DFT results

crystal, symmetry, system, method, remark, result
an extra W atom in borosilicate glass with four B to 15 Si, -, "charge 0, mean over cells' lowest sites", r²SCAN+rVV10 on r²SCAN geometries, not checked against measurements; the glass is a bond-switching model, solution energy (against bulk W) 5.39 eV; solution energy (against a free W atom) -2.96 eV
an extra Ag atom in porous organosilicate glass (SiCOH) with two methyl groups to three Si, -, "charge 0, mean over cells' lowest sites", r²SCAN+rVV10 on r²SCAN geometries, not checked against measurements; the glass is a bond-switching model, solution energy (against bulk Ag) 2.69 eV; solution energy (against a free Ag atom) -0.48 eV
an extra Y atom in amorphous Ta50N32O18, -, "relaxed from the largest voids, mean over sites", RPBE on r²SCAN geometries, not checked against measurements; a learned potential made the glass, solution energy (against bulk Y) -1.71 eV
NbN, P-6m2, "fluorine trapped by the niobium vacancy, F adjacent to 2 Nb and 4 N, including the cost of creating the Nb vacancy, relative to gas-phase F2 and pure niobium", r²SCAN+rVV10 on rescaled r²SCAN geometries, not checked against measurements, solution energy (without zero-point energy) 1.44 eV; solution energy (with zero-point energy from r2SCAN) 1.49 eV